HSE06+D3(BJ)//r2SCAN+rVV10 predicts that Bi_4 on hydroxylated monoclinic HfO2(-111) (2.3 terminal, 2.3 bridging OH per nm²) (most favorable adsorption geometry found, cluster unreacted with the surface) (remark: the same calculation in r2SCAN+rVV10 missed its lab check) has an energy gain per atom on clustering of isolated adatoms (positive if clustering is favourable) of 1.51 eV, a cohesive energy per atom of the adsorbed cluster, including its bonding to the surface, vs. free atoms (positive = bound) of 2.40 eV and an E_frag (2 + 2 atoms, fragments adsorbed) of 2.00 eV. DD-RSH-CAM gives Be incorporated on the Mo sublattice (BeMo) in 2H-MoTe2 a nearest-neighbor Be-Te distance (charge state +1) of 2.50 Å, a Be off-site displacement, q = +1 of 1.35 Å, a nearest-neighbor Be-Te distance (charge state 0) of 2.53 Å, a Be off-site displacement, q = 0 of 1.30 Å, a nearest-neighbor Be-Te distance (charge state -1) of 2.53 Å and a Be off-site displacement, q = -1 of 1.35 Å.